First-principles data

We ran HSE06@PBE on BaPbZr2O6 (Cm) and found that its theoretical E_gap is 5.3 eV.